Computed values

Q: What does r2SCAN give for a Ge atom occupying a Sn lattice site (Ge_{Sn}) in IrSn2 [Fm-3m] (12.5% Ge doping)?
A: The a-axis lattice constant is 6.318 Å, the average of the 4 shortest interatomic distances from the doping site is 2.654 Å and the volumetric strain based on volume per atom is -2.365 %.

Q: What does mBEEF give for a neutral Cu interstitial in Na5CuO2Te [P4/mmm] (36-atom cell, from the pure elements) (remark: doubtful: it includes the strain energy of another functional's geometry)?
A: The defect formation energy is 2.18 eV.